Simulation summary

Ca2O5S (C2/m); r2SCAN; dE_g/dP: -5.3 meV/GPa; calculated ∂E_g/∂(ln V): 0.26 eV; calculated volume deformation potential of the minimum direct band gap: 0.14 eV; bulk modulus: 48.2 GPa
La2Pd4SnP3 (P-4m2); r2SCAN; Fermi-level DOS projected onto La 5d orbitals (per eV per La atom): 0.40; Fermi-level DOS projected onto La 4f orbitals (per eV per La atom): 0.078; Fermi-level DOS projected onto Pd 4d orbitals (per eV per Pd atom): 0.30; Fermi-level DOS projected onto Sn 5s orbitals (per eV per Sn atom): 0.087; Fermi-level DOS projected onto Sn 5p orbitals (per eV per Sn atom): 0.23; Fermi-level DOS projected onto P 3p orbitals (per eV per P atom): 0.41
CuPdZr2 (Amm2); r2SCAN; plasma frequency ω_p: 2.76 eV; root mean square (RMS) electron velocity on the Fermi surface: 2.79 ×10⁵ m/s; bulk resistivity × electron mean free path: 19.8 ×10⁻¹⁶ Ω m²; minimum unscreened plasma frequency: 2.36 eV; largest principal plasma frequency: 3.30 eV; ρλ product along the best axis: 15.0 ×10⁻¹⁶ Ω m²
Co4TbB (P6/mmm); r2SCAN (remark: 4f moments left out); logarithmic derivative of the magnetic moment with respect to volume: 1.29; bulk modulus: 166 GPa
Rh6Ni5Mo (Cmmm); r²SCAN + spin-orbit coupling; Mo orbital moment for magnetization along the c axis: -0.005 μ_B; local orbital moment on Mo for spin quantisation along the a axis: -0.006 μ_B
VNi3SeS3 (R3m); r2SCAN; electronic DOS at the Fermi energy: 0.32 per eV per atom
LaLuO2 (R-3m); r2SCAN; colour parameter L*: 87; colour parameter a*: -5; color parameter b*: 18; CIE 1976 a,b chroma: 19
ZnRh5La2B2 (P4/mbm); r2SCAN; unscreened Drude plasma frequency ħω_p: 3.66 eV; smallest principal value of unscreened ħω_p: 3.29 eV; energy of the lowest plasmon mode: 12.94 eV; solar energy absorption of an opaque layer: 47 %; fraction of daylight transmitted by a 10-nm-thick film: 28 %; spectral width of the indefinite-permittivity range: 0.00 eV
YBaS2 (R3m); r²SCAN+rVV10; real permittivity ε′ at 633 nm: -0.24; ε″(633 nm): 1.6
SnGaPt4Sc2 (Amm2); r2SCAN; number of 4p electrons per gallium atom in filled states: 2.3; normalized first moment of the occupied Ga 4p projected density of states about E_F: -3.74 eV; number of 5s electrons per tin atom in filled states: 1.4; normalized first moment of the occupied Sn 5s projected density of states about E_F: -8.27 eV; number of 5p electrons per tin atom in filled states: 2.8; normalized first moment of the occupied Sn 5p projected density of states about E_F: -4.05 eV
CuAgCs2Br4 (Fddd); r²SCAN+rVV10; principal EFG component V_zz at the Cs site: -7.08 ×10²¹ V/m²; electric field gradient asymmetry η at the cesium nucleus: 0.21; magnitude of C_Q(Cs): 0.587 MHz; highest ν_NQR(Cs): 0.125 MHz; principal EFG component V_zz at the Ag site: 1.74 ×10²¹ V/m²; electric field gradient asymmetry η at the silver nucleus: 0.92
Pd4Cu3 (C2/m); r2SCAN; cell volume per atom: 14 Å³ per atom
Ir3MnCa2Si4 (P-4m2); r2SCAN; electronic DOS at the Fermi energy: 0.50 per eV per atom
Pa3NaRb3Se8 (R-3m); r²SCAN+rVV10; nearest-neighbour bond length d(Pa–Se): 2.85 Å; nearest-neighbour bond length d(Na–Se): 3.02 Å; nearest-neighbour bond length d(Rb–Se): 3.40 Å
Li2CuAsO7C (P21/m); r2SCAN; nearest-neighbour bond length d(C–O): 1.25 Å; nearest-neighbour bond length d(As–O): 1.66 Å; nearest-neighbour bond length d(Cu–O): 1.84 Å; nearest-neighbour bond length d(Li–O): 1.96 Å
IrNi2Fe3 (Cmmm); r2SCAN; magnetic moment per atom: 0.0 μ_B/atom
CuNi3Mg2 (R-3m); r2SCAN; ε_2 at 0.5 eV excluding the intraband (Drude) term: 74; ε_2 at 0.75 eV excluding the intraband (Drude) term: 45; ε_2 at 1 eV excluding the intraband (Drude) term: 32; ε_2 at 1.25 eV excluding the intraband (Drude) term: 28; ε_2 at 1.5 eV excluding the intraband (Drude) term: 23; ε_2 at 2 eV excluding the intraband (Drude) term: 16
Ta4Nb2C5 (C2/m); r2SCAN; second-order elastic constant C44: 195 GPa; second-order elastic constant C55: 207 GPa; second-order elastic constant C66: 175 GPa; second-order elastic constant C15: -32.3 GPa; second-order elastic constant C25: 27.7 GPa; second-order elastic constant C35: -4.9 GPa
SrSHI (P63mc); r²SCAN+rVV10; effective mass of electrons in the (001) plane: 0.62 m0; c-axis electron effective mass: 0.69 m0
Ti6MnIn2 (P-62m); r2SCAN; magnitude of C_Q(In): 318 MHz; highest ν_NQR(In): 53.1 MHz
AlIn2PdIr2Zr3 (Amm2); r2SCAN; second-order elastic constant C44: 69.5 GPa; second-order elastic constant C55: 88.9 GPa; second-order elastic constant C66: 86.7 GPa
AlV6Ge (Pm-3); r2SCAN; magnetic moment per atom: 0.3 μ_B/atom
BiIn4Ag (C2/m); r2SCAN; spectral width of the indefinite-permittivity range: 0.00 eV; mean imaginary part of the interband dielectric function from 800 to 2500 nm: 81
Ga3IrLa3Ge2 (P-62m); r2SCAN; unscreened Drude plasma frequency ħω_p: 2.57 eV; smallest principal value of unscreened ħω_p: 2.28 eV; energy of the lowest plasmon mode: 13.93 eV; solar energy absorption of an opaque layer: 48 %; fraction of daylight transmitted by a 10-nm-thick film: 18 %; spectral width of the indefinite-permittivity range: 0.00 eV
Cs2CdPH (P21/m); r²SCAN+rVV10 shifted to the HSE06 gap; calculated absorption onset energy minus bandgap: 0.05 eV; direct absorption onset at α = 10 μm⁻¹: 2.55 eV; 589 nm absorption coefficient due to k-conserving transitions: 0.00 per μm; limiting efficiency of a 0.5-micrometre-thick solar cell based on the direct absorption spectrum: 14.6 %
V2O3 (Iba2); r²SCAN+U shifted to the HSE06 gap; long-wavelength refractive index: 2.25; ion-clamped dielectric constant: 5.04; refractive index at 589 nm: 2.38; zero-frequency electronic birefringence Δn(0): 0.028; birefringence (λ = 589 nm): 0.064; direct absorption onset at α = 1 μm⁻¹: 2.57 eV
Sr2CoCuN (P4/mmm); r2SCAN; electric field gradient asymmetry η at the copper nucleus: 0.00; magnitude of C_Q(Cu): 5.69 MHz; highest ν_NQR(Cu): 2.85 MHz; principal EFG component V_zz at the N site: -2.56 ×10²¹ V/m²; electric field gradient asymmetry η at the nitrogen nucleus: 0.00; magnitude of C_Q(N): 1.27 MHz
K2WO8 (R-3c); r²SCAN shifted to the HSE06 gap; direct absorption onset at α = 1 μm⁻¹: 4.38 eV; calculated absorption onset energy minus bandgap: 0.09 eV; direct absorption onset at α = 10 μm⁻¹: 4.54 eV; 589 nm absorption coefficient due to k-conserving transitions: 0.00 per μm; limiting efficiency of a 0.5-micrometre-thick solar cell based on the direct absorption spectrum: 0.0 %
C20H13ClO2S (P-1); r²SCAN+rVV10 shifted to the HSE06 gap; refractive index at 589 nm in a direction 36° from the a axis: 1.73; n(589 nm) at 26° from the b axis: 1.91; n(589 nm) at 42° from c: 2.34
MnH2Se2 (C2/m); r²SCAN+rVV10; real permittivity ε′ at 633 nm: 3.7; ε″(633 nm): 8.1
Yb3SiO (Pnma); r2SCAN; number of 5d electrons per ytterbium atom in filled states: 1.5; normalized first moment of the occupied Yb 5d projected density of states about E_F: -3.51 eV; number of 4f electrons per ytterbium atom in filled states: 13.8; normalized first moment of the occupied Yb 4f projected density of states about E_F: -0.31 eV; number of 3p electrons per silicon atom in filled states: 3.0; normalized first moment of the occupied Si 3p projected density of states about E_F: -2.30 eV
MgFeGa (P4/nmm); r2SCAN; ε_2 at 0.5 eV excluding the intraband (Drude) term: 64; ε_2 at 0.75 eV excluding the intraband (Drude) term: 43; ε_2 at 1 eV excluding the intraband (Drude) term: 24; ε_2 at 1.25 eV excluding the intraband (Drude) term: 22; ε_2 at 1.5 eV excluding the intraband (Drude) term: 18; ε_2 at 2 eV excluding the intraband (Drude) term: 15